Computed values

Within PBEsol on r²SCAN+rVV10 geometries, CaHfO3 perovskite (film orientation: (001), biaxial strain: +2%, SG: P21/m, axes: pseudocubic, a ≤ b) (remark: not checked against measurements) is found to have a mean Born effective charge of Ca along a of 2.47 e, a mean Born effective charge of Ca along b of 2.38 e, a mean Born effective charge of Ca along c of 2.44 e, a mean Born effective charge of Hf along a of 5.58 e, a mean Born effective charge of Hf along b of 5.53 e and a mean Born effective charge of Hf along c of 5.68 e. Mg_C in 4H-CSi (4H, C(k) site, q = +2, 2 unpaired electrons, off-center Mg) was studied in r²SCAN + T-matrix (remark: not checked against measurements; the defect's scattering is probably a little low; a weak resonance can come from the cell's size; leaves out scattering by the defect's spin or reorientation), where its resonant phonon-scattering frequency equals 3.5 THz. (Y, Gd)-codoped ZrO2 in the antipolar Pbca structure (6.25% and 6.25% cation substitution, respectively, with compensating vacancies at 3.12% of O sites) (fully relaxed Zr28Y2Gd2O62 supercell, one special quasi-random structure) was studied in r²SCAN+rVV10, where its mean Bader charge of Y equals 2.25 e, its mean Bader charge of Zr equals 2.68 e, its mean Bader charge of Gd equals 2.22 e and its mean Bader charge of O equals -1.35 e. The band of the symmetric C-H stretch of CH3 bonded to N (one mode per cell) at the reacting site after the step SiMe3(NMe2) → SiMe3* + NMe2* on clean (-111) surface of HfO2 in the monoclinic phase (A_cell = 1.3 nm²) was studied in r²SCAN+rVV10 (remark: such values missed their lab check in r2SCAN+rVV10; the product may have lower forms), where its harmonic wavenumber equals 2942 cm-1, its anharmonic wavenumber (Morse estimate) equals 2817 cm-1 and its harmonic wavenumber with D in place of H equals 2121 cm-1. the reaction MoOCl4* + Si* → MoOCl3* + SiCl* on Si-terminated tetragonal MoSi2(112) precovered with 16.9 Si per nm² (1.24 nm² cell) was studied in optB88-vdW//rev-vdW-DF2 (remark: the same calculation in rev-vdW-DF2 missed its lab check on clean surfaces' barriers; the surface itself rearranges; the layer rearranges into a lower form than its reference; the layer has a lower arrangement that the search missed; the barrier may be too high, as the path starts above the reactants' lowest state; the barrier may be too low, as DFT didn't follow the whole path; DFT didn't follow the whole path), where its activation barrier from the separately adsorbed reactants equals 1.18 eV. Within LDA, rock salt Al0.67Sc0.33N with Ca on 8.33% of the cation sites and O on 8.33% of the anion sites (stress-free, one quasi-random Al28Sc16Ca4N44O4 cell) (remark: not checked against measurements) is found to have a lattice constant a of 4.246 Å. Within B3LYP-D4/C-PCM, the third intermediate in the aqueous cleavage of the Ge-N bond of Ge(OH)3-NHGe(OH)3 (a cluster model of the oxidised surface of a nitride of Ge) by F⁻ (3 further explicit waters, etchant at 1 mol/L, associative path; at this point: adduct) is found to have a Ge-N distance (bond to the leaving group) of 2.145 Å, a Ge-F distance (new bond) of 1.877 Å and an angle between the new bond and the bond to the leaving group of 169 degrees. diamond-cubic Ge (Fd-3m) with 3.12% of its atoms replaced by Ga (1.4×10²¹ cm⁻³) (periodic dopants in charge state q = 0, undoped lattice parameters from r2SCAN, w/o SOC, CB edge taken as E_c(L)) was studied in TASK on r²SCAN geometries (remark: not checked against measurements), where its Fermi level below the valence band edge (undoped host with as many holes in jellium) equals 0.540 eV.